crystal	symmetry	case	functional	result
intermetallic CaRh<sub>2</sub>Sn<sub>2</sub> (101) surface	P4/nmm	top layer 2 Ca, then RhSn and, on the other side, top layer RhSn, then RhSn and RhSn	r2SCAN	average surface formation energy 1.11 J/m2; half the trace of the mean surface stress tensor (tensile positive) 0.7 N/m
calcium copper oxide CaCuO<sub>2</sub>	Cmmm	(111) surface, top layer O, then CaCu, O and CaCu and, on the other side, top layer O, then O and CaCu	r2SCAN	average surface formation energy 0.98 J/m2; filled surface-state level above E<sub>v</sub> 0.40 eV; energy separation of unfilled surface states below the conduction-band bottom 0.25 eV; half the trace of the mean surface stress tensor (tensile positive) 1.0 N/m
intermetallic La<sub>2</sub>IrPd<sub>3</sub>Ga<sub>4</sub> (100) surface	P-4m2	top layer LaIrPdGa<sub>2</sub>, then LaPd<sub>2</sub>Ga<sub>2</sub> and, on the other side, top layer LaPd<sub>2</sub>Ga<sub>2</sub>, then LaIrPdGa<sub>2</sub>	r2SCAN	average surface formation energy 1.22 J/m2; half the trace of the mean surface stress tensor (tensile positive) 1.1 N/m
ordered In<sub>0.25</sub>Al<sub>0.75</sub>P (100) surface	P-43m	top layer In (out of InAl), then 2 P and, on the other side, top layer Al (out of InAl), then 2 P	r2SCAN	average surface formation energy 1.29 J/m2; energy separation of unfilled surface states below the conduction-band bottom 0.64 eV; half the trace of the mean surface stress tensor (tensile positive) -0.2 N/m
lanthanum platinum gallium germanide LaPtGa<sub>2</sub>Ge	I4mm	(001) surface, top layer half a plane of La, then Ge and, on the other side, top layer half a plane of La, then Pt	r2SCAN	average surface formation energy 1.46 J/m2; half the trace of the mean surface stress tensor (tensile positive) 1.2 N/m
SrV(AsO4)2	C2/m	(11-1) surface, ending in O over Sr and, on the other side, ending in O over As, O and O	r²SCAN+U	average surface formation energy 0.62 J/m2; filled surface-state level above E<sub>v</sub> 0.14 eV; half the trace of the mean surface stress tensor (tensile positive) 0.7 N/m
Zn3Mn3O8	C2/m	(11-1) surface, ending in half a plane of Zn over 2 O and, on the other side, ending in half a plane of Zn over Mn2O4	r2SCAN	average surface formation energy 0.94 J/m2; half the trace of the mean surface stress tensor (tensile positive) 2.1 N/m
CuGaTe<sub>2</sub> (copper gallium telluride)	R3m	(01-12) surface, top layer Te, then Te and Ga and, on the other side, top layer Cu, then Ga	r²SCAN+rVV10	average surface formation energy 0.47 J/m2; half the trace of the mean surface stress tensor (tensile positive) 0.4 N/m
intermetallic ZrCr<sub>2</sub> (110) surface	I4<sub>1</sub>/amd	top layer Zr, then 2 Cr and, on the other side, top layer 2 Cr, then Zr	r2SCAN	average surface formation energy 2.08 J/m2; half the trace of the mean surface stress tensor (tensile positive) 0.8 N/m
intermetallic TiIrPtAl (101) surface	I-4m2	top layer half a plane of Pt, then Ti and, on the other side, top layer half a plane of Pt, then Al	r2SCAN	average surface formation energy 2.32 J/m2; half the trace of the mean surface stress tensor (tensile positive) 2.8 N/m
Hf3Zr3In2	Pmmm	(001) surface, ending in HfZr over ZrIn and, on the other side, ending in ZrIn over 2 Hf	r2SCAN	average surface formation energy 1.74 J/m2; half the trace of the mean surface stress tensor (tensile positive) 2.0 N/m
titanium manganese iron germanide TiMnFeGe	F-43m	(111) surface, top layer Ti, then Fe and, on the other side, top layer Mn, then Ge	r2SCAN	average surface formation energy 1.71 J/m2; half the trace of the mean surface stress tensor (tensile positive) 2.3 N/m
Ti6Pt7Al16	Fm-3m	(111) surface, ending in 3 Ti over 3 Al and, on the other side, ending in 3 Al over Al	r2SCAN	average surface formation energy 1.55 J/m2; half the trace of the mean surface stress tensor (tensile positive) 2.3 N/m
YBi(AsO<sub>4</sub>)<sub>2</sub> (101) surface	I-4m2	top layer Bi, then 2 O and, on the other side, top layer Y, then 2 O	r2SCAN	average surface formation energy 0.79 J/m2; half the trace of the mean surface stress tensor (tensile positive) 0.9 N/m
Ca2Au3GaAl4	P-4m2	(001) surface, ending in Ca over Au and, on the other side, ending in Al over AuGa	r2SCAN	average surface formation energy 1.23 J/m2; half the trace of the mean surface stress tensor (tensile positive) 0.2 N/m
CuGaSiSe4	I-4	(110) surface, ending in SiSe2 over CuGaSe2 and, on the other side, ending in CuGaSe2 over SiSe2	r2SCAN	average surface formation energy 0.47 J/m2; filled surface-state level above E<sub>v</sub> 0.10 eV; energy separation of unfilled surface states below the conduction-band bottom 0.67 eV; half the trace of the mean surface stress tensor (tensile positive) 0.5 N/m
La2Ir3Sb4	Pnma	(100) surface, ending in Ir over Sb and 2 La and, on the other side, ending in Sb over Sb and Ir	r2SCAN	average surface formation energy 0.86 J/m2; half the trace of the mean surface stress tensor (tensile positive) 1.5 N/m
CuIn3As2Se2	P-4m2	(100) surface, ending in CuInAsSe over In2AsSe and, on the other side, ending in In2AsSe over CuInAsSe	r²SCAN+rVV10	average surface formation energy 0.67 J/m2; half the trace of the mean surface stress tensor (tensile positive) 0.4 N/m
intermetallic Pd<sub>2</sub>ZrSn (100) surface	Fm-3m	top layer ZrSn, then 2 Pd and, on the other side, top layer 2 Pd, then ZrSn	r2SCAN	average surface formation energy 1.60 J/m2; half the trace of the mean surface stress tensor (tensile positive) 2.1 N/m
Cu<sub>2</sub>ZnGeTe<sub>3</sub>S (10-1) surface	Cm	top layer Cu<sub>2</sub>Zn, then Te and, on the other side, top layer Ge, then Te<sub>2</sub>S	r²SCAN+rVV10	average surface formation energy 0.53 J/m2; half the trace of the mean surface stress tensor (tensile positive) 0.9 N/m
intermetallic Mn<sub>2</sub>Ni<sub>3</sub>Pt<sub>3</sub> (010) surface	Pmmm	top layer Mn<sub>2</sub>NiPt, then Ni<sub>2</sub>Pt<sub>2</sub> and, on the other side, top layer Ni<sub>2</sub>Pt<sub>2</sub>, then Mn<sub>2</sub>NiPt	r2SCAN	average surface formation energy 2.23 J/m2; half the trace of the mean surface stress tensor (tensile positive) 1.6 N/m
magnesium ruthenium oxide MgRuO<sub>4</sub>	Pnc2	(011) surface, top layer O, then Ru and, on the other side, top layer O, then Mg	r2SCAN	average surface formation energy 0.76 J/m2; half the trace of the mean surface stress tensor (tensile positive) -0.7 N/m
ZnVSF5	P-1	(001) surface, ending in Zn over 2 F and, on the other side, ending in S over S	r2SCAN	average surface formation energy 0.25 J/m2; half the trace of the mean surface stress tensor (tensile positive) -0.7 N/m
titanium oxide Ti<sub>6</sub>O	P-31c	(0001) surface, top layer O, then 3 Ti and, on the other side, top layer 3 Ti, then 3 Ti	r2SCAN	average surface formation energy 2.14 J/m2; half the trace of the mean surface stress tensor (tensile positive) 0.6 N/m